three-step thermal ALD of Ru on the Ru(0001) surface with sequential Ru3(CO)12, O3 and H2 exposures, doses: 10 Pa for 2 s then 100 Pa for 10 s then 100 Pa for 10 s, with 5 s purges | a mean-field microkinetic model on optB88-vdW//rev-vdW-DF2 (worse than guessing on published processes) (remark: this model missed its lab check; the model has no sink for the precursor's carbon, so any that stays limits growth; unlimited, CVD-like growth from an endless supply of gas, with solid C favoured) | net per-cycle Ru growth at 300 °C: 250000 atoms/nm² | net per-cycle Ru growth at 400 °C: 140000 atoms/nm²